First-principles data

[HSE06] trirutile-type nickel(II) antimonate, Sb 3d5/2 core level: E_B measured from E_VBM = 525.32 eV
[r2SCAN] zavaritskite (bismuthyl fluoride), Bi 4f core level, reference: bismuth, in space group 166: E_B measured from E_VBM = 157.11 eV, core-electron binding energy shift (ΔCEBE) = 0.11 eV, initial-state contribution to the core-level shift = -1.34 eV, final-state relaxation component of ΔBE = 1.45 eV